When In2AsSb (P-4m2) (at 3 GPa) is calculated with PBE (remark: without LO-TO splitting), the highest-frequency Γ mode without LO–TO splitting is 205 1/cm.